DFT results

When a Co-on-Al substitution in alpha-aluminium oxide (charge state q = 0) is calculated with HSE06 hybrid DFT, the minimum principal value of the onsite force-constant tensor Φ_ii of the cobalt atom is 32.6 eV/Å², the Co self-force constant in the principal direction of intermediate stiffness is 34.0 eV/Å² and the on-site spring constant k_max of cobalt in the direction of greatest stiffness is 34.0 eV/Å². We ran B2GP-PLYP-D3(BJ)//ωB97X-D3(BJ) on gaseous WH2F (name: fluorodihydridotungsten) (remark: the doublet is spin-contaminated, so the true gap may differ much) and found that its electronic energy of the S = 1/2 state relative to the S = 3/2 state is 0.51 eV. We ran PBEsol on r2SCAN geometries on the midpoint of the slip by 1/2[1-11] on (110) in Mo (Im-3m) (in a short supercell) (remark: not checked against measurements) and found that its generalized stacking fault energy is 1492 mJ/m². We ran RPBE on rescaled r2SCAN geometries on an isolated [110] wire in vacuum, 0.63 nm in diameter, of nickel disilicide (NiSi2) (Fm-3m) (modeled as a periodic Ni3Si6 cell of 9 atoms) (remark: this method missed its lab check on elements' work functions) and found that its workfunction ϕ is 4.72 eV. We ran PBEsol on r2SCAN geometries on the inversion domain boundary of the type IDB* on (10-10) in BeO (P63mc) (remark: not checked against measurements) and found that its planar fault energy is 223 mJ/m². We ran ωB97X-D3(BJ) on the gas-phase reaction HfCpCl3 + Si(NH2)(OSiH3)3 → Hf(NH2)CpCl2 + SiCl(OSiH3)3 (second reactant: a molecular model of an amino group on oxide; surface modeled: silicon oxynitride) and found that its r_Hf–N (new bond in product 1) is 2.02 Å, its Hf-N Mayer BO (bond formed, product 1) is 1.19, its charge on Hf in the first product from Hirshfeld population analysis is 0.59 e, its Si-Cl distance (new bond, second product) is 2.06 Å, its Mayer bond order between the newly bonded Si and Cl atoms in the second product is 1.12 and its Si Hirshfeld charge (reaction site, product 2) is 0.57 e. When a surface Ru atom (bonded to 2 H and 9 Ru, and to Br of the adsorbate; level with the adsorbate-free surface's top heavy atom; one of 3 alike) beside reacted Br2 (split into 2 × Br (on Ru)) on Ru(0001), with a full layer of H in fcc hollows (coverage 0.99 per nm²) is calculated with r2SCAN ΔSCF on r2SCAN+rVV10 geometries (remark: other products may be lower), the Fermi-referenced Ru 3d5/2 XPS binding energy calibrated to a single measured peak is 279.85 eV, the Ru 3d5/2 BE shift from the substrate signal is -0.14 eV, the initial-state term of ΔE_B(Ru 3d5/2) relative to the substrate line is -0.10 eV and the final-state contribution to the Ru 3d5/2 core-level shift relative to the substrate peak is -0.04 eV. We ran harmonic transition-state theory on RPBE//rev-vdW-DF2 on the reaction Co(Me-amd)2* → Co(Me-amd)* + Me-amd* on Co/Si-terminated CoSi(100) (Me-amd: N,N'-dimethylacetamidinate) (remark: the barrier may be far too high, as the path may not begin at the reactant's lowest pose; DFT didn't follow the whole path) and found that its log10 k_f(200 °C) in s⁻¹ is -3.9, its log10 k_f(300 °C) in s⁻¹ is -0.8, its log10 k_f(400 °C) in s⁻¹ is 1.4, its 300 °C reverse rate constant per site at unit coverages, log10(k/s⁻¹) is -3.7 and its log₁₀ of the surface reaction probability per collision from the gas phase at 300 °C is -4.0. When a vacancy of As in zinc-blende GaAs (F-43m) (charge +2, spin 1/2, about C3v symmetry, nucleus: As with 4 Ga at 2.41 to 2.48 Å, 2.41 Å from the atom with the most spin, mean of 3 alike) is calculated with DD-PBE0 on HSE06 geometries (remark: this charge is never the stable one; the isotropic part lacks core polarization), the A_iso(⁷⁵As) is -0.89 MHz and the b(⁷⁵As) (anisotropic hf term, A∥ = a + 2b) is 5.77 MHz. We ran rev-vdW-DF2 on splitting of chemisorbed CH2CH into adsorbed C2H2 and a hydrogen adatom on Si-terminated Mo5Si3(110) (remark: this method missed its lab check; the barrier may be too low, as DFT didn't follow the whole path) and found that its forward barrier E_a,fwd, referenced to the adsorbed reactant is 0.70 eV. We ran rev-vdW-DF2 on the CHCHCHCHC* + O* → CCHCHCHC* + OH* step on the (111) surface of Ir (remark: a much lower path may exist) and found that its C-H separation at the saddle point for the dissociating bond is 1.30 Å, its H-O bond length in the transition state (forming bond) is 1.31 Å, its magnitude of the TS imaginary frequency with the slab atoms held fixed is 1377 cm⁻¹, its net charge on the adsorbate at the saddle point (Bader partitioning) is -1.05 e and its change in forward activation energy on including zero-point energy is -0.14 eV. When Os on Si's site in alpha-quartz SiO2 (P3221) (in its lowest form at each charge) is calculated with DD-r2SCAN (remark: the supercell may bias an open shell's anisotropy; not checked against measurements), the gradient of formation energy against tensile biaxial strain, (001) plane, charge -1, p-type limit (E_F at VBM) is -3 meV/%, the rate of change of the formation energy with uniaxial-stress tensile strain along [100], q = -1, Fermi energy at the valence band edge, lowest value over orientations is -62 meV/% and the maximum strain derivative of the defect formation energy over orientations, uniaxial tension along [100], charge state -1, Fermi level at the VBM is 31 meV/%. When 1/2[1-10](110) slip in cobalt disilicide (CoSi2) (Fm-3m) (glide plane in the 1.88 Å interlayer gap) is calculated with LDA on r2SCAN geometries (remark: not checked against measurements), the unstable SFE with both in-plane and out-of-plane relaxation is 1269 mJ/m². When the reaction N-H* + SiHCl3 → N-SiHCl2* + HCl (first ligand exchange) on β-Si3N4(0001) with 6.0 NH2 and 6.0 NH per nm² (1.50 nm² cell) is calculated with HSE06-D3(BJ)//r2SCAN+rVV10 (remark: r2SCAN+rVV10 missed its lab check on barriers; a lower path may exist), the relative energy of the transition state (zero = separated reactants) is -0.41 eV and the activation energy of the reverse reaction starting from the adsorbed products is 0.54 eV. We ran RPBE on an adsorbed aluminum cluster of 2 atoms on the clean Ta-terminated θ-TaN(0001) surface (lowest-lying isomer found, unreacted with the support) (remark: the same calculation in r2SCAN+rVV10 missed its lab check) and found that its binding energy per atom relative to isolated adatoms (positive = bound) is 0.13 eV, its binding energy of one atom to the rest of the adsorbed cluster, relative to an isolated adatom (positive if bound) is 0.26 eV, its energy per metal atom referenced to the bulk phase of the metal is -0.43 eV and its energy released per atom on forming the adsorbed cluster from free gas-phase atoms (positive if exothermic) is 3.59 eV. We ran CCSD(T)//ωB97X-D3(BJ) on gaseous Mo(O)Et (name: ethyloxomolybdenum) (remark: not checked against measurements) and found that its vertical ionization potential is 7.30 eV and its electron affinity at the fixed neutral geometry is 0.71 eV. When Co at the Cu(001)/TiN(001) coincidence interface (A = 0.83 nm² per solute, coincidence lattice of 13:9 surface meshes, azimuthal rotation 33.7°, TiN strained by 1.5% and 1.5%) is calculated with r2SCAN meta-GGA (remark: not checked against measurements; an idealized interface, with no sites tried inside the TiN), the min E_seg vs. substitutional solute in bulk Cu (E_seg < 0: segregation favored) is -0.39 eV. When w-GaN:Y with Y at 8.33% of cation sites ((0001) film, -3% biaxial strain, one Ga44Y4N48 SQS, single-domain) is calculated with r2SCAN+rVV10 (remark: this method missed its lab check), the d33,f along the film normal is 1.52 pm/V. We ran r2SCAN meta-GGA on the 16 non-hydroxyl O atoms (those within 4 Å of the defect) at interstitial H (charge -1; as a hydroxyl; nearest metals Ga at 2.4 Å, In at 2.5 Å, In at 2.8 Å, Ga at 2.9 Å and Ga at 3.0 Å) in a-In-Ga-O (cation ratio In:Ga = 1:2) (remark: not checked against measurements; a learned potential made the glass; it may ionize in a larger cell; metals trap two of the electrons, and in HSE06 such forms are almost never as stable as charge +1; without the cell's charged background, about 0.2 eV higher per unit of positive charge) and found that its average initial-state O 1s core-level binding energy shift relative to the same atoms in the defect-free structure is -0.06 eV. We ran HSE06 on r2SCAN geometries on an O atom (bonded to 2 In and 2 Zn at 2.04 to 2.10 Å) in a-In-Zn-O (cation ratio In:Zn = 1:1) (quenched structure 4, no defects) (remark: such values missed their lab check; a learned potential made the glass; the sign means little, as η is near 1) and found that its nuclear quadrupole coupling constant C_Q of ¹⁷O is 3.13 MHz. When an O atom (bonded to 2 In and 1 Ga; 3.17 Å from the defect) at an O vacancy holding one H (charge -1; as H on metal; the missing O was bonded to 2 In and 1 Zn; nearest metals In at 1.8 Å, In at 1.8 Å, Zn at 2.0 Å, Ga at 3.0 Å and Ga at 3.4 Å) in a-InGaZnO4 (cooling rate 3 K/ps) is calculated with r2SCAN meta-GGA (remark: such values missed their lab check; a learned potential made the glass; metals trap two of the electrons, and in HSE06 such forms are almost never as stable as charge +1), the nuclear quadrupole coupling constant C_Q of ¹⁷O is 4.43 MHz and the quadrupole asymmetry parameter η is 0.33. When the reaction TeH(SiH3)(g) + e⁻ → Te(SiH3)(g) + H⁻(g) is calculated with B2GP-PLYP-D3(BJ)//ωB97X-D3(BJ) (remark: not checked against measurements), the thermodynamic threshold (T = 0 K) is 2.12 eV. When the reaction Si-O + H2 → Si-H + H-O of one molecule with one Si-O bond in vitreous HfSiO4 (attack on Si bonded to 4 O, cleaving one typical 1.61 Å bond to O that bridges 2 Si at 136°) is calculated with r2SCAN on r2SCAN+rVV10 geometries (remark: the same calculation in r2SCAN+rVV10 missed its lab check on reaction energies; a learned potential made the glass; other bonds change too; the search is unsure in glasses with a metal; the attacked bond doesn't fully break), the net reaction energy E_rxn (reference: molecule in vacuum and empty glass matrix, negative values favorable) is 1.93 eV. When an In atom (neighbours O at 2.13, 2.17, 2.20, 2.33, 2.39, 2.46 and 2.57 Å; nearest metal Ga at 3.19 Å; 4.17 Å from the defect) at an O vacancy (charge +1; the missing O was bonded to 1 In, 1 Ga and 1 Zn; nearest metals Ga at 1.6 Å, In at 2.0 Å, Zn at 2.4 Å, Zn at 3.2 Å and Zn at 3.3 Å) in amorphous phase of In-Ga-Zn-O with 1:1:2 cation stoichiometry is calculated with HSE06 on r2SCAN geometries (remark: a learned potential made the glass; this form is never the stable one in HSE06), the spin-up minus spin-down s-electron count in the atomic PAW sphere is 0.003 electrons, the p-orbital spin population in the atom's PAW sphere is 0.000 electrons and the local d spin magnetization in the PAW sphere is 0.000 electrons.